Simulation summary

MgO, O_i, charge +1, spin 1/2, about C2h symmetry by HSE06 → total magnesium spin population -0.01 electrons, total oxygen spin population 1.01 electrons
low quartz (SiO2), (Mg_Si + P_Si) complex, charge 0, spin 1/2, about C1 symmetry by HSE06 (remark: HSE06, which gave the structure, may spread the hole too far) → total magnesium spin population -0.01 electrons, total oxygen spin population 1.01 electrons, total phosphorus spin population 0.00 electrons, total silicon spin population -0.01 electrons
monoclinic ZrO2 [P21/c], Mg on Zr's site, charge -1, spin 1/2, about C1 symmetry by HSE06 (remark: this charge is never the stable one) → total magnesium spin population 0.00 electrons, total oxygen spin population 1.03 electrons, total zirconium spin population -0.03 electrons
anatase TiO2, Mg_Ti, charge -1, spin 1/2, about C2v symmetry by HSE06 (remark: this charge is never the stable one) → total magnesium spin population 0.00 electrons, total oxygen spin population 1.06 electrons, total titanium spin population -0.06 electrons
beta-Si3N4, Mg_Si, charge 0, spin 1, about Cs symmetry by HSE06 → total magnesium spin population 0.00 electrons, total nitrogen spin population 2.00 electrons, total silicon spin population 0.00 electrons